Calculated properties

the learned potential PET-OMat (on structures that it relaxed and DFT didn't) gives MnTi4N5 (space group I4/mmm) (ion: Cu, by: interstitial) a migration barrier for interstitial Cu along the easiest path, by a learned potential of 1.25 eV.